Calculated properties

| crystal | system | functional | remark | result |
|---|---|---|---|---|
| (101)-oriented alpha-cristobalite SiO2 with 4.9 Q3 Si-OH surface sites per nm² | band of the C-C stretch of CH bonded to two C and Hf (the lower in wavenumber of 2 such; 2 modes per cell) at the reacting site after the step O-H* + HfCp2Me2 → O-Hf(C5H5)2Me* + CH4, cell area 1.6 nm² | rev-vdW-DF2 | the product may have lower forms | average length of the bonds undergoing the stretching vibration 1.420 Å |
| (0001) surface of β-Si3N4 bearing 6.0 NH2 and 6.0 NH per square nanometer | band of the symmetric N-H stretch of NH2 bonded to Si (one mode per cell) at the reacting site after the step N-H* + HfCl4 → N-HfCl3* + HCl, cell area 1.5 nm² | rev-vdW-DF2 | the product may have lower forms | average length of the bonds undergoing the stretching vibration 1.018 Å |
| otherwise H-passivated Si(001)-(2×1) surface | band of the symmetric B-H stretch of BH2 bonded to two Si (one mode per cell) at the reacting site after the step BH3(g) → BH2* + H* (at neighbouring atoms of two dimers in one row (bare Si and bare Si)), cell area 2.4 nm² | r2SCAN+rVV10 | the product may have lower forms | average length of the bonds undergoing the stretching vibration 1.197 Å; Cartesian harmonic force constant k coupling the two atoms along their bond 21.5 eV/Å² |